{"compound": "CdGeN2 (cadmium germanium nitride)", "space_group": "I-42d, No. 122", "system": "(0 0 1) facet, a half layer of N termination above CdGe, from the bulk band edges", "method": "r2SCAN", "electron affinity χ [eV]": 5.70}